Sc2Cu2GeSiSb2 (space group P-4m2)
functional: r²SCAN
enthalpy of formation: -0.43 eV atom⁻¹

Mg-Al compound Mg2Al (space group Cmcm)
functional: OFR2
enthalpy of formation: 0.03 eV atom⁻¹

rubidium lithium bismuth fluoride (Rb2LiBiF6) (space group Fm-3m)
functional: PET-MAD-S 1.6+D3(BJ) (machine-learned potential)
enthalpy of formation: -2.92 eV atom⁻¹

Ba2Mg2As2O (space group I4/mmm)
functional: GGA-PBEsol
enthalpy of formation: -1.48 eV atom⁻¹

Ge5SiC4 (space group R3m)
functional: PET-MAD-S 1.6 (machine-learned potential)
remark: doubtful: it includes the strain energy of another functional's geometry
enthalpy of formation: 0.63 eV atom⁻¹

Ta-Nb-Al compound TaNbAl6 (space group Amm2)
functional: r²SCAN
enthalpy of formation: -0.43 eV atom⁻¹

Nb2V2CN3 (space group Cmmm)
functional: LDA
remark: doubtful: it includes the strain energy of another functional's geometry
enthalpy of formation: -1.33 eV atom⁻¹

V-Ni compound VNi (space group Amm2)
functional: SevenNet-0 (machine-learned potential)
enthalpy of formation: -0.16 eV atom⁻¹